monoclinic ZrO2 in P21/c, No. 14, La_Zr–Nb_Zr center, charge -1, spin 1/2, about C1 symmetry, nucleus: O with 1 Nb at 2.15 Å and 3 Zr at 2.16 to 2.27 Å, 2.15 Å from the atom with the most spin by PBEsol on HSE06 geometries => ¹⁷O hyperfine coupling (Axx + Ayy + Azz)/3 1.72 MHz, uniaxial hyperfine constant b of the oxygen-17 nucleus (A∥ = a + 2b) -2.95 MHz, ¹⁷O quadrupolar coupling constant CQ -1.01 MHz, Voronoi spin population of the atom 0.028 electrons
3C-SiC, Al_Si–C_Si center, 3C polytype, charge 0, spin 1/2, about Cs symmetry, nucleus: Si with 4 C at 1.86 to 1.94 Å, 1.94 Å from the atom with the most spin, mean of 2 alike by r²SCAN on HSE06 geometries (remark: the isotropic part lacks core polarization) => A_iso(²⁹Si) 22.1 MHz, anisotropic part b of the silicon-29 hyperfine interaction (where A∥ = a + 2b) -1.22 MHz
quartz-type GeO2, Gd substitutional on Ge by r2SCAN => net atomic charge of Gd from Bader analysis, defect charge state +3 2.26 e, net atomic charge of Gd from Bader analysis, defect charge state +2 2.26 e, net atomic charge of Gd from Bader analysis, defect charge state -1 2.21 e
Mo(110)/w-Al0.67Sc0.33N(0001)/Mo(110) capacitor in short circuit, 8 cation planes thick, ordered alloy with zigzag chains of the rarer cation, bcc Mo strained to fit the film, single domain, with Mg in place of all the outermost cations at its top interface, at the bottom electrode by spin-polarized r²SCAN+rVV10 on geometries relaxed without spin (remark: the same calculation in r2SCAN+rVV10 missed its lab check; an interface reacted; includes any change in the interface's bonding) => change in the interfacial barrier EC − EF on ferroelectric switching (P away from minus toward the electrode) -0.51 eV
gaseous WHF, name: fluorohydridotungsten by binary-encounter-Bethe (BEB) theory on G0W0 levels//ωB97X-D3(BJ) (remark: not checked against measurements) => 70 eV total electron ionisation (EI) cross-section 7.76 Å², 100 eV total electron ionisation (EI) cross-section 7.56 Å², 200 eV total electron ionisation (EI) cross-section 6.12 Å², 500 eV total electron ionisation (EI) cross-section 3.69 Å², 1000 eV total electron ionisation (EI) cross-section 2.26 Å²
ferroelectric LiNbO3 in R3c, No. 161, point defect Cd_Nb by r2SCAN (remark: the spin is unsure) => on-site magnetic moment of Cd in the +2 charge state, integrated over the PAW sphere 0.04 μB
amorphous In-Ga-Zn oxide (In:Ga:Zn = 2:3:1), O atom (of a hydroxyl; neighbours Ga at 1.91 Å (which has 4 O), Ga at 1.98 Å (5 O), In at 2.50 Å (6 O); H at 0.983 Å; 0.98 Å from the defect) at interstitial H (charge +1; as a hydroxyl; nearest metals Ga at 2.4 Å, Ga at 2.5 Å, Ga at 2.8 Å, Ga at 2.8 Å and In at 3.2 Å), 1 eV broadening, energy scale calibrated to ZnO's measured peak by r²SCAN with half a core hole (remark: not checked against measurements; a learned potential made the glass) => O K-edge XANES peak height (absolute cross section, peak 1 of 3) 0.87 Mb, oxygen K-edge photoabsorption cross section at peak 2 of 3 0.96 Mb, photoabsorption cross-section σ at the 3rd of 3 O K-edge peaks 1.58 Mb
HfO2(-111) (monoclinic, chlorinated surface, 9.2 Cl/nm²), reaction Hf(CH3COO)4* → Hf vacancy + Hf(CH3COO)4(g) at a top Hf atom (originally bonded to 4 O and 3 Cl), lateral cell area of 1.31 nm² by RPBE//r²SCAN+rVV10 (remark: not checked against measurements; includes the strain of a crowded layer; may include a rearrangement of the surface) => desorption energy of the etching product -0.42 eV
reaction of neutral HF with SiF3-CH2Cl in water that breaks the Si-C bond (cluster model of an as-made or post-plasma low-k film), 3 additional explicit water molecules, 1 M etchant, associative mechanism by LC-ωPBE-D3(BJ)/SMD//B3LYP-D4 (remark: this method missed its lab check; the change with temperature is unreliable) => decadic logarithm of the Eyring–Polanyi rate per bond in s⁻¹ at 80 °C with etchant at 1 mol dm⁻³ -8.5
fluorine transfer from adsorbed SiClF to the Si-terminated HfSi(210) surface (b < c < a setting) to form adsorbed SiCl by harmonic transition-state theory on rev-vdW-DF2 (remark: this method missed its lab check on barriers) => log10 of the forward rate constant in s⁻¹ at 200 °C 9.0, log10 of the forward rate constant in s⁻¹ at 300 °C 9.7, log10 of the forward rate constant in s⁻¹ at 400 °C 10.2, log10(k_rev/s⁻¹) at 300 °C, per site at unit coverages 7.5
aqueous cleavage of the Ge-O bond of Ge(GeH3)3-OGeH3 (a cluster model of germanium's native oxide) by acid hydrolysis with H3O⁺, 3 additional explicit water molecules, 1 M etchant, associative mechanism by LC-ωPBE-D3(BJ)/SMD//B3LYP-D4 (remark: this method missed its lab check; rough, as its top isn't a saddle) => Gibbs free energy barrier at 25 °C (largest rise from the reactants or any preceding minimum) 33.1 kJ mol⁻¹, decadic logarithm of the Eyring–Polanyi rate per bond in s⁻¹ at 25 °C with etchant at 1 mol dm⁻³ 7.0
SrO-terminated tetragonal SrTiO3 (001), bare before modification, with 2.5 O/nm² substituted by 2 F each, lateral cell area of 1.21 nm² by r²SCAN+rVV10 => avg. Bader partial charge, added F on 2 Sr -0.85 e, r(F-Sr), average bond length for added F atoms bonded to 2 Sr 2.346 angstrom
substitutional Cl at the O site in an amorphous Ta2O5 stack between TiN(001) electrodes with 5.2 extra O/nm², d = 2.2 Å from the electrode's outermost plane, interface 1, 1 Ta + 1 Ti coordination, 8.6×10¹³ cm^-2 by r2SCAN (remark: one site in one model; only its sign was checked against measurements) => electron barrier shift (positive for an increase in effective work function) -0.06 eV
amorphous In-Ga oxide (In:Ga = 1:5), Ga atom (neighbours O at 1.85, 1.92, 1.92 and 2.04 Å; H at 1.71 Å; nearest metal Ga at 2.91 Å; 1.71 Å from the defect) at interstitial H (charge -1; as H on metal; nearest metals Ga at 1.7 Å, In at 1.8 Å, Ga at 2.3 Å, In at 2.8 Å and Ga at 3.6 Å) by r2SCAN (remark: such values missed their lab check; a learned potential made the glass; usually not the lowest form at this charge) => quadrupole interaction constant C_Q of the ⁷¹Ga nucleus 9.4 MHz, EFG tensor asymmetry 0.21
the aqueous oxidation of the Si-H bond of SiH2(NH2)-H (a cluster model of hydrogen-rich nitride or polysilazane) by H2O2, 3 further explicit waters, etchant at 1 mol/L, multistep oxidation by B3LYP-D4/C-PCM (remark: this method missed its lab check; probably overstates the barrier, as another protonated group would leave first) => ΔG(lower → upper point) at T = 25 °C using the barrier-determining pair from ωB97M-V 74.4 kJ mol⁻¹
addition WOF4(g) + HCOOH(g) → W(HCOO)(OH)F4(g) by PW6B95-D3(BJ) on a saddle from the learned potential OrbMol-v2 (remark: not checked against measurements; DFT didn't confirm this saddle) => saddle-point electronic energy on the singlet PES relative to the reactant asymptote 7.1 kJ mol⁻¹